Hg2SnCl6 (mercury tin chloride) (C2/c); r2SCAN+rVV10; E_f -0.93 eV/atom
LaSb5O12 (R-3m); r2SCAN meta-GGA; mean atoms-in-molecules (AIM) charge on La 2.26 e; mean atoms-in-molecules (AIM) charge on Sb 2.68 e; mean atoms-in-molecules (AIM) charge on O -1.31 e
intermetallic NbWIr6 (P-6m2); r2SCAN meta-GGA; nearest-neighbour spacing d(Ir–Ir) 2.71 Å; nearest-neighbour bond length d(W–Ir) 2.73 Å; nearest-neighbour bond length d(Nb–Ir) 2.74 Å
V3Se4 (C2/m); HSE06 hybrid DFT; conduction-band effective mass along the lightest axis 0.34 m₀; largest eigenvalue of the electron effective-mass tensor 1.9 m₀; conduction-band density-of-states effective mass 1.3 m₀; N_C (300 K) 3.9e+19 cm^-3
perovskite CaNbO3; r2SCAN meta-GGA; wavelength of the reflectance dip 520 nm; dip reflectance 1 %
Sc(NO3)3 (P2_1/c); r2SCAN+rVV10; shear modulus μ 15.9 GPa; E-modulus 40.8 GPa; Poisson's coefficient ν 0.28; calculated density 2.66 g/cm³; bulk modulus −V(∂P/∂V) 28.2 GPa; A_U 1.5 [experimental value: Sc(NO3)3 (phase not stated): density 2.448 g/cm³]
Ba2AuIn4Ge3 (barium gold indium germanide) (P-4m2); r2SCAN meta-GGA; ε′(633 nm) -0.74; ε″(633 nm) 20
Re2Co21B6 (rhenium cobalt boride) (Fm-3m); r2SCAN meta-GGA; net magnetization 0.82 μB/atom
C5H13ClN2O (P21); r2SCAN with spin–orbit coupling; magnitude of the valence-band spin splitting 9 meV; CB spin splitting 0.00 meV
intermetallic RuIrGa2 (Fm-3m); r2SCAN meta-GGA; wavelength of the reflectance dip 710 nm; dip reflectance 29 %
TiNb5Ru10B4 (titanium niobium ruthenium boride) (P4/m); r2SCAN meta-GGA; bare conduction-electron plasma energy E_p 2.78 eV; unscreened plasma energy (minimum over polarisation directions) 1.48 eV; lowest plasmon energy ħω_pl 22.99 eV; solar absorptance of an opaque sample 44 %; luminous transmittance of a 10 nm thick film 10 %; hyperbolic bandwidth 0.00 eV
NaTlFe2Cl8 (sodium thallium iron chloride) (C2/m); r2SCAN+U+rVV10; hull distance 25 meV per atom; calculated density 3.03 g/cm³; spin-orbit-corrected formation energy per atom -1.215 eV/atom